crystal & symmetry & system & functional & remark & surface energy γ [J/m²] & experimental value \\
\hline
FeNi3(100) surface & I4/mmm & 5.2 Å thick layer & EAM (force field) & - & 1.82 & - \\
Cd2ZnMg3Te6(010) surface & Cm & 20.4 Å thick layer & CHGNet 0.3.0 (machine-learned potential) & - & 0.14 & - \\
AlN(110) surface & F-43m & 4.6 Å thick layer & r2SCAN & doubtful: it includes the strain energy of another functional's geometry & 2.63 & - \\
NaAgCo2O4 & C2/m & (010) surface, 7.2 Å film & PBEsol & - & 1.47 & - \\
NbTaSc2O8(010) surface & Cmmm & 6.9 Å thick layer & r2SCAN+D3(BJ)-ATM & - & 0.64 & - \\
MnP-type NiSi(010) surface & - & 5.1 Å thick layer & PBE & - & 1.79 & - \\
In2CTe(11-20) surface & R3m & 3.9 Å thick layer & PBEsol & - & 0.48 & - \\
Cu5Pt(010) surface & Cmmm & 5.4 Å thick layer & MACE-MPA-0 (machine-learned potential) & - & 1.45 & - \\
Ni(001) surface & - & 8.8 Å thick layer & vdW-DF-cx & doubtful: it includes the strain energy of another functional's geometry & 2.73 & Ni (Fm-3m): mean surface energy = 2.3 J/m² \\
Sn2CuAu(001) surface & Pnnm & 6.5 Å thick layer & PBE & - & 0.73 & - \\
AuSb2 & Pa-3 & (001) surface, 6.8 Å film & PBEsol & doubtful: it includes the strain energy of another functional's geometry & 0.70 & - \\
Ca2SrF6(10-10) surface & P-3m1 & 6.8 Å thick layer & r2SCAN & - & 0.79 & - \\
Ta2O5(001) surface & C2/m & 3.4 Å thick layer & MACE-MPA-0 (machine-learned potential) & - & 0.80 & - \\
HfVGe & I4/mmm & (001) surface, 14.4 Å film & PBE & - & 1.87 & - \\
Cd3SSe2(010) surface & Imm2 & 12.7 Å thick layer & CHGNet 0.3.0 (machine-learned potential) & - & 0.15 & - \\
ZnO(10-10) surface & - & 11.4 Å thick layer & PET-OMat-S (machine-learned potential) & - & 0.87 & - \\
Ni2PAs & P-6m2 & (11-20) surface, 3.5 Å film & PBE & doubtful: it includes the strain energy of another functional's geometry & 0.68 & - \\
ZrO2(001) surface & Pnma & 4.8 Å thick layer & r2SCAN & - & 0.87 & ZrO2 (monoclinic, P21/c): mean surface energy = 1.9 J/m² (surface enthalpy, derived from calorimetric data) \\
Ta2WSi6 & C222 & (001) surface, 19.6 Å film & PBE & doubtful: it includes the strain energy of another functional's geometry & 2.16 & - \\
InCuO2(11-20) surface & P3m1 & 8.6 Å thick layer & r2SCAN+SOC & doubtful: it includes the strain energy of another functional's geometry & 0.63 & - \\
SnTiO4 & I41md & (110) surface, 9.5 Å film & rVV10 & doubtful: it includes the strain energy of another functional's geometry & 1.17 & - \\
In2CO(11-20) surface & R3m & 3.7 Å thick layer & WC & doubtful: it includes the strain energy of another functional's geometry & 0.90 & - \\
VTiGe2Si2(110) surface & F222 & 4.1 Å thick layer & PBEsol & - & 1.51 & - \\
MoW2Si6(001) surface & C222 & 19.8 Å thick layer & PBE & doubtful: it includes the strain energy of another functional's geometry & 1.97 & - \\
WNbTaC3(110) surface & I4mm & 8.8 Å thick layer & LDA & - & 1.77 & - \\
NiMg3C4(010) surface & Immm & 4.3 Å thick layer & PBEsol & - & 0.91 & - \\
chalcopyrite GaAgTe2(110) surface & - & 8.9 Å thick layer & LDA & doubtful: it includes the strain energy of another functional's geometry & 0.41 & - \\
L10 NiFe & P4/mmm & (110) surface, 7.0 Å film & r2SCAN & doubtful: it includes the strain energy of another functional's geometry & 2.60 & - \\
GaYMg(10-10) surface & P-62m & 6.2 Å thick layer & r2SCAN & doubtful: it includes the strain energy of another functional's geometry & 1.46 & - \\
Cu2NiPt(010) surface & Cm & 5.3 Å thick layer & EAM (force field) & - & 2.35 & - \\
TiN(110) surface & - & 8.9 Å thick layer & PBEsol & - & 2.95 & - \\
MoOSe(001) surface & P2_13 & 5.6 Å thick layer & PBE & doubtful: it includes the strain energy of another functional's geometry & -0.28 & - \\